DFT results

TaCo2AsO6 (P-3) was studied in r2SCAN+U+rVV10 (remark: the magnetic order is undecided), where its maximum local moment m_max equals 2.59 Bohr magnetons, its magnetization equals 0.00 T and its energy of the lowest non-ferromagnetic order relative to the ferromagnetic state equals -1.9 meV per magnetic atom.
NiCuO2 (R-3m) was studied in DFT-r2SCAN, where its maximum local moment m_max equals 1.08 Bohr magnetons, its magnetization equals 0.28 T, its modulus of the electron spin polarization P(EF) equals 100 % and its energy of the lowest non-ferromagnetic order relative to the ferromagnetic state equals 26 meV per magnetic atom.
Within DFT-r2SCAN, Zn4Co3 (P-3m1) (remark: the magnetic order is undecided) is found to have a maximum local moment m_max of 2.01 Bohr magnetons, a magnetization of 0.00 T, a modulus of the electron spin polarization P(EF) of 0.00 % and an energy of the lowest non-ferromagnetic order relative to the ferromagnetic state of -1 meV per magnetic atom.
Within DFT-r2SCAN, V13O14 (P-1) (remark: the magnetic order is undecided) is found to have a maximum local moment m_max of 2.06 Bohr magnetons, a magnetization of 0.12 T, a modulus of the electron spin polarization P(EF) of 23 % and an energy of the lowest non-ferromagnetic order relative to the ferromagnetic state of -334 meV per magnetic atom.
Within r2SCAN+U+rVV10, Mo2TaO8 (Cm) is found to have a maximum local moment m_max of 0.39 Bohr magnetons, a magnetization of 0.00 T and an energy of the lowest non-ferromagnetic order relative to the ferromagnetic state of -7 meV per magnetic atom.
Within r2SCAN+rVV10, Co4Ga3Sn (Im-3m) (remark: the magnetic order is undecided) is found to have a maximum local moment m_max of 0.76 Bohr magnetons, a magnetization of 0.30 T, a modulus of the electron spin polarization P(EF) of 20 % and an energy of the lowest non-ferromagnetic order relative to the ferromagnetic state of 0.0 meV per magnetic atom.
Within DFT-r2SCAN, Fe4Hf4Ge7 (I4/mmm) is found to have a maximum local moment m_max of 2.24 Bohr magnetons, a magnetization of 0.00 T, a modulus of the electron spin polarization P(EF) of 0.00 % and an energy of the lowest non-ferromagnetic order relative to the ferromagnetic state of -53 meV per magnetic atom.
Within r2SCAN+rVV10, BiCuLiCs (P-3m1) (remark: the magnetic order is undecided) is found to have a maximum local moment m_max of 0.03 Bohr magnetons, a magnetization of 0.02 T and a modulus of the electron spin polarization P(EF) of 21 %.